Br substituting for O (3-fold site) in HfNb3O6 (space group R-3) (1 in 24) was studied in HSE06, where its lattice constant a equals 8.195 Å, its cell parameter along the c axis equals 14.58 Å, its average distance from the dopant site to its 3 nearest neighbors equals 2.639 Å and its volume change per atom equals 2.159 %.
Within r2SCAN, the (311) facet of Mn<sub>3</sub>Pt (space group Pm-3m, no. 221) (4.3 Å thick layer) is found to have a net magnetization of 3.38 μB per atom.
The neutral aluminum vacancy in Zr<sub>2</sub>V<sub>3</sub>Al (space group R-3m, no. 166) (vs. pure elements, 24 atoms/cell) was studied in HSE06 (remark: doubtful: it includes the strain energy of another functional's geometry), where its ΔE<sub>f</sub> equals 3.86 eV.
Within MACE-MPA-0 (machine-learned potential), germanium substituting for antimony in skutterudite SrRu<sub>4</sub>Sb<sub>12</sub> (1 out of 24) is found to have an energy of substitution of 0.53 eV.
Manganese substituting for chromium (site 1 of 2) in MoCrC<sub>2</sub> (space group P-3m1, no. 164) (1 out of 8) was studied in HSE06, where its density of states within about 0.4 eV of the Fermi energy equals 0.321 states/eV per atom.
Within SevenNet-l3i5 (machine-learned potential), SrPdSb (space group I4<sub>1</sub>md, no. 109) is found to have an E<sub>f</sub> of -0.91 eV/atom.
Neutral oxygen in an interstitial position in Cd<sub>3</sub>Zn<sub>4</sub>S<sub>4</sub>Se<sub>3</sub> (space group R3m, no. 160) (vs. pure elements, 42 atoms/cell) was studied in LDA (remark: doubtful: it includes the strain energy of another functional's geometry), where its ΔE<sub>f</sub> equals -0.24 eV.
Within BEEF-vdW, a neutral Cu-on-Zn antisite in Ti6CuZn (space group P4/mmm) (32-atom cell, from the pure elements) (remark: doubtful: it includes the strain energy of another functional's geometry) is found to have a ΔE<sub>f</sub> of 0.50 eV.
The (001) facet of BiInS<sub>3</sub> (space group Pnma, no. 62) (19.5 Å thick layer) was studied in WC, where its electron affinity χ equals 4.29 eV.
A neutral Ge-on-C antisite in Lu5Ge3C (space group P63/mcm) (36-atom cell, from the pure elements) was studied in HSE06 (remark: doubtful: it includes the strain energy of another functional's geometry), where its ΔE<sub>f</sub> equals 0.25 eV.
Within HSE06, the neutral hafnium vacancy in CrTiHfN<sub>3</sub> (space group P3m1, no. 156) (supercell of 24 atoms) (remark: not the ground state) is found to have a density of states within about 0.4 eV of the Fermi energy of 0.176 states/eV per atom, a spin polarization around the Fermi energy of -14.84 % and a largest on-site spin moment of 2.594 μ_B.
Molybdenum substituting for niobium (next to 1 C and 4 N) in AlNbCN (space group P3m1, no. 156) (1 out of 12) was studied in HSE06, where its density of states within about 0.4 eV of the Fermi energy equals 0.131 states/eV per atom.